DFT results

According to r²SCAN+rVV10 with HSE06 band edges, aluminum on the germanium site in La<sub>3</sub>CuGeSe<sub>7</sub> (P6<sub>3</sub>) (under the most favorable growth conditions for the defect) has a defect formation energy at the valence band maximum (q = +1) of 0.91 eV, a defect formation energy at the valence band maximum (q = 0) of 0.49 eV and a defect formation energy at the valence band maximum (q = -1) of 0.55 eV.